Computed values

Yttrium incorporated on the titanium sublattice in anatase TiO2 [#141] was studied in HSE06 (remark: this charge state isn't settled), where its d_min(Y–O), q = -1 equals 2.12 Å and its displacement of Y from the lattice site in charge state -1 equals 0.00 Å.